Calculated properties

crystal	symmetry	system	theory	electron affinity χ [eV]
Ba2CuO6H6(001) surface	P21/c, no. 14	outermost layer O, subsurface 2 H, Cu, half a layer of H and O, from the bulk band edges	DFT-HSE06	1.77
Al6Ba2O11(010) surface	Pnnm, no. 58	outermost layer 2 Al, subsurface O, from the bulk band edges	DFT-HSE06	1.52
BiSb3Te6(100) surface	Cm, no. 8	outermost layer 2 Te, subsurface Sb, from the bulk band edges	r2SCAN+rVV10	4.42
CuGaSeS	Cc	(110) surface, ending in Cu over Se and Cu, from the bulk band edges	DFT-r2SCAN	4.20
C6H8Cl2CuN2(001) surface	C2/m, no. 12	outermost layer 2 H, subsurface 2 H, from the bulk band edges	DFT-HSE06	2.88
WMg3N4(110) surface	Pmn21, no. 31	outermost layer Mg, subsurface N and Mg, from the bulk band edges	DFT-r2SCAN	0.79
ZnCdSe2(30-1) surface	Cm, no. 8	outermost layer Cd2Zn2Se3, subsurface Se, from the bulk band edges	DFT-HSE06	4.39
Ti2Rb3Cl9(021) surface	Cmc21, no. 36	outermost layer Rb2Cl6, subsurface Ti, from the bulk band edges	r2SCAN+U+rVV10	3.70
PdCs2I2Br4(112) surface	I4/mmm, no. 139	outermost layer Br, subsurface I, from the bulk band edges	DFT-HSE06	5.05
InSbS(100) surface	C2/m, no. 12	outermost layer S, subsurface Sb, from the bulk band edges	DFT-HSE06	3.84
Sc3SbO7(011) surface	C2221, no. 20	outermost layer 3 O, subsurface O, from the bulk band edges	DFT-r2SCAN	3.09
MnPO4·H2O	C2/c	(010) surface, ending in 2 O over 2 H and P, from the bulk band edges	DFT-HSE06	5.29